Simulation summary

Formula & Method & Remark & Migration barrier of the interstitial O [eV] \\
\hline
O diffusion in bulk fcc Cu & r2SCAN meta-GGA & this method missed its lab check & 0.59 \\